{"compound": "wurtzite ZnO", "space_group": "P63mc", "system": "Al on Zn's site next to a vacancy of Zn, charge +1, spin 1, about Cs symmetry, nucleus: Zn with 4 O at 1.94 to 2.00 Å, 2.0 Å from the atom with the most spin, mean of 2 alike, the lower in isotropic coupling's size of 2 such", "method": "r2SCAN on HSE06 geometries", "remark": "the isotropic part lacks core polarization", "isotropic hyperfine coupling constant of ⁶⁷Zn [MHz]": -10.1, "⁶⁷Zn anisotropic hyperfine constant b (A∥ = a + 2b) [MHz]": -1.08}
{"compound": "indium gallium zinc oxide InGaZnO4", "space_group": "P2/m, #10", "system": "vanadium on the Ga site, Ga and Zn ordered in rows, charge +1, spin 1/2, about Cs symmetry, nucleus: Zn with 4 O at 1.96 to 2.02 Å, 3.25 Å from the atom with the most spin, mean of 2 alike", "method": "HSE06", "remark": "the isotropic part lacks core polarization", "isotropic hyperfine coupling constant of ⁶⁷Zn [MHz]": 5.64, "⁶⁷Zn anisotropic hyperfine constant b (A∥ = a + 2b) [MHz]": 0.25}
{"compound": "diamond cubic Si", "space_group": "Fd-3m", "system": "As on Si's site next to Zn on Si's site, charge +1, spin 1, about C3v symmetry, nucleus: Zn with 3 Si at 2.43 to 2.44 Å and 1 As at 2.44 Å, part of the defect and with the most spin", "method": "PBEsol on HSE06 geometries", "remark": "the ground state is unsure; probably depends on the cell's size; the isotropic part lacks core polarization", "isotropic hyperfine coupling constant of ⁶⁷Zn [MHz]": -5.35, "⁶⁷Zn anisotropic hyperfine constant b (A∥ = a + 2b) [MHz]": -3.37}